First-principles data

TPSS predicts that PdPt<sub>2</sub>Sb<sub>2</sub> [R-3m] has a D(E) averaged from about 0.2 eV below to about 0.2 eV above E<sub>F</sub> of 0.367 states/eV per atom.